Calculations on a Nb3BN(01-12) slab (R-3, #148) with DFT (r2SCAN) yield a surface energy per unit area of 2.35 J/m2.
With DFT (r2SCAN), we obtain for an ErTaO4(0 1 0) slab (P2/c, #13) a surface energy per unit area of 0.84 J/m2.